Calculated properties

Sc2S3 in Fddd, (001) surface; r²SCAN; E_surf: 0.59 J/m2
rhombohedral Co₄Sn₆Te₃S₃(02-21) slab in No. 148, non-spin-polarized; r²SCAN; E_surf: 0.83 J/m2